crystal & space group & case & theory & remark & result \\
\hline
tetragonal Nb1 Rh8(100) surface & #139 & 8.1 Å film & DFT (r2SCAN) & - & surface energy per unit area 2.61 J/m2 \\
tetragonal Fe4 Mn1 V5 & #123 & - & DFT (PBEsol) & - & V/N 11.4 Å3/atom \\
In2MnZr2S6 & C2/m & neutral Cu interstitial, 33-atom cell, from the pure elements & hybrid DFT (HSE06) & not the ground state & E$_f$ 1.07 eV \\
MgTiF6 & Fm-3m & Au substituting for Mg, 1 in 8 & hybrid DFT (HSE06) & - & calculated energy gap between occupied and unoccupied states 3.057 eV; net spin magnetic moment per cell 1 μ_B; largest single-site spin moment (m$_{max}$) 0.694 μ_B \\
tetragonal Ag1 Mg4 Sc3(110) surface & #123 & 9.8 Å film & HISS & - & calculated band gap 0.00 eV \\
orthorhombic Cr1 Ga1 S3 & #36 & - & hybrid DFT (HSE06) & - & largest single-site spin moment (m$_{max}$) 3.054 μ_B \\
tetragonal Al4 Co1 Fe2 & #139 & - & N12 & doubtful: the average over energy may be far from the value at the Fermi level itself, and can even change the other way & electronic density of states near the Fermi level (within about 0.4 eV) 0.731 states/eV per atom \\
HfZr3 & Pmm2 & neutral C interstitial, 32-atom cell & r2SCAN+SOC & - & electronic density of states near the Fermi level (within about 0.4 eV) 0.872 states/eV per atom \\
tetragonal Co1 Mo1 Ni2 & #139 & H$_{i}^{×}$, 36-atom cell, from the pure elements & DFT (PBEsol) & - & E$_f$ -0.08 eV \\
triclinic Ag8 Cu1 & #2 & - & r2SCAN+D3(BJ)-ATM & doubtful: it includes the strain energy of another functional's geometry & formation energy from the elements 0.05 eV atom⁻¹ \\
orthorhombic Mo1 P2(100) surface & #36 & 9.4 Å film & hybrid DFT (HSE06) & doubtful: it includes the strain energy of another functional's geometry & surface energy per unit area 2.61 J/m2 \\
tetragonal As1 Ga1 In1 P1 & #115 & - & GW (G0W0 from r2SCAN) & - & calculated largest energy gap near the Fermi level 1.288 eV; calculated energy gap between occupied and unoccupied states 1.288 eV \\